First-principles data

crystal  space group  case  method  E_form (EF at midgap) [eV]
orthorhombic LiVO₂(TeO₃)  P2₁2₁2₁  interstitial hydrogen (Hᵢ), in the growth that favours it most  r²SCAN with HSE06 band edges  0.32